Task: estimate the r²SCAN result for tetragonal Cu<sub>2</sub>ZrNb (space group #99).
Answer: heat of formation 0.02 eV/atom

Q: What does r²SCAN give for tetragonal HgCuInSiS<sub>4</sub> (space group #82)?
A: The heat of formation is -0.39 eV/atom.

Q: What does GGA-PBEsol give for tetragonal AlIn<sub>2</sub>Lu (space group #123)?
A: The heat of formation is -0.35 eV/atom.

Task: estimate the mBEEF result for VPd3Se4 (space group P-43m).
Answer: heat of formation -0.48 eV/atom

Q: What does HSE give for trigonal CuAcSeO<sub>6</sub> (space group #149) (remark: doubtful: two programs disagree under PBEsol)?
A: The heat of formation is -1.43 eV/atom.

Q: What does WC give for hexagonal W<sub>2</sub>TiN<sub>3</sub> (space group #186) (remark: doubtful: it includes the strain energy of another functional's geometry)?
A: The heat of formation is -0.64 eV/atom.

Q: What does HSE give for orthorhombic Zn<sub>4</sub>CdSTe<sub>4</sub> (space group #44)?
A: The heat of formation is -0.66 eV/atom.

Task: estimate the BEEF-vdW result for orthorhombic ZnIn<sub>5</sub> (space group #65).
Answer: heat of formation 0.04 eV/atom

Task: estimate the HSE result for tetragonal Mo<sub>5</sub>W<sub>2</sub>Ta (space group #139).
Answer: heat of formation -0.08 eV/atom

Q: What does PET-OMat-S (machine-learned potential) give for MgNiPd2 (space group P4/mmm)?
A: The heat of formation is -0.37 eV/atom.

Task: estimate the r²SCAN result for trigonal CuW<sub>2</sub>CS<sub>2</sub> (space group #156).
Answer: heat of formation -0.22 eV/atom

Q: What does HSE give for trigonal Hg<sub>2</sub>Mn<sub>2</sub>SeTe<sub>3</sub> (space group #156) (remark: not the ground state)?
A: The heat of formation is -0.49 eV/atom.